Calculated properties

| Crystal | Space group | System | Method | Isotope shift of the harmonic wavenumber (¹⁸O in place of ¹⁶O at the defect's O) [cm-1] | Isotope shift of the harmonic wavenumber (¹⁰B in place of ¹¹B at the defect's B) [cm-1] | Isotope shift of the harmonic wavenumber (³⁰Si in place of ²⁸Si at a Si 1.59 Å from the defect's O) [cm-1] |
|---|---|---|---|---|---|---|
| zinc-blende Si$_{0.5}$Ge$_{0.5}$ | F$\bar{4}$3m | ($\mathrm{O_{i}}$–$\mathrm{B_{Ge}}$) defect complex, an ordered alloy, charge -1, Cs symmetry, local vibrational mode: the 2nd highest of 11 | r2SCAN | -2.5 | 21.7 | -8.7 |